DFT results

ZrSi3Ge4 (space group Pmm2, orthorhombic) | r2SCAN | DOS within ~0.2 eV of EF: 0.058 states/eV per atom